## Ti$_2$AlC MAX phase
PBEsol results
e-ph-limited resistivity at 300 K, minimised over current direction: 8.38 micro-ohm cm
electrical resistivity anisotropy ratio (max/min): 4.10
ρ$_{ph}$(77 K) from Ziman's resistivity formula: 0.67 micro-ohm cm
temperature coefficient of resistivity (TCR) due to electron-phonon scattering at 300 K: 0.448 % per K
τ$_{Drude}$(300 K): 30.1 fs
unscreened plasma energy ħω_p calculated with the PBEsol functional: 3.81 eV

## AgIn$_3$Sb$_2$Te$_2$ in P-4m2
r²SCAN+rVV10 results
phonon mean free path at 50% cumulative lattice thermal conductivity at 300 K (BTE, r2SCAN): 37.8 nm
Γ$_{4ph}$/Γ$_{total}$ of heat-carrying phonons at 300 K (r2SCAN, BTE): 29.9 %

## ScAlB3 in R-3m
r2SCAN results
crystal density: 3.39 g/cm³
energy relative to competing phases: 70 meV atom⁻¹
cohesion energy: 5.78 eV per atom
N(E$_F$): 0.21 per eV per atom

## TlSn$_2$Se$_3$ in P-3m1, spin-orbit: if heavy
the Boltzmann equation for a metal (r²SCAN, scaled by Ziman's formula, with PBEsol's spin-orbit correction) results
ρ$_{ph}$(77 K) from Ziman's formula (r2SCAN, with any SOC correction): 54.49 micro-ohm cm

## Cr2TiO8 in Pnnm, temperature: 300
Boltzmann equation in PET-MAD, on a structure that the potential relaxed and DFT didn't results
mean LTC at 300 K (phonon Boltzmann equation, machine-learned force field): 1.53 W/(m K)
phonon thermal conductivity in the direction of highest conductivity at 300 K from Boltzmann transport calculations with an ML potential: 2.01 W/(m K)
MLIP-BTE phonon thermal conductivity at 300 K, minimised over all directions: 1.09 W/(m K)
ratio of largest to smallest principal lattice thermal conductivity at 300 K from the phonon Boltzmann equation with a machine-learnt potential: 1.86
κ$_L$,avg (300 K, isotopically pure, BTE, MLIP): 1.53 W/(m K)
average phonon linewidth-to-frequency ratio at 300 K from the Boltzmann transport equation with a machine-learned interatomic potential: 6.80 %

## NH$_4$Cu$_4$(PO$_3$F)$_4$Cl in P4/nmm
r²SCAN+U+rVV10 results
computed energy band gap: 2.27 eV

## Hf$_2$SnC MAX phase in P6$_3$/mmc
the bands' velocities (r²SCAN, with PBEsol's spin-orbit correction) results
Drude plasma frequency from r2SCAN, SOC-corrected where applicable: 5.07 eV

## Ca$_7$Sn$_3$O$_2$(010) in Cmmm
r2SCAN results
surface energy σ: 0.49 J m-2

## VO in Pmmn
HSE06 results
computed direct band gap: 3.59 eV

## AgInSiSe$_4$(100) in I-4
r²SCAN+rVV10 results
surface energy σ: 0.68 J m-2

## Cs$_3$Bi$_7$Se$_{12}$ in Cm
derived from AMSET without the carriers' screening of phonons (r²SCAN's bands fitted to HSE06's, with spin-orbit coupling), and from the phonons' Boltzmann equation (r²SCAN) results
ZT_max (n-type, T = 600 K, κ$_{ph}$ scaled from 300 K): 0.378

## Ca3RhC4 in Immm
r2SCAN results
width of the transparency window above the lowest plasmon: 0.00 eV
width of the photon-energy interval showing hyperbolic behaviour: 0.44 eV
C*$_{ab}$: 4
lightness L*: 64
colour coordinate a*: 2
CIELAB yellow-blue coordinate b*: -3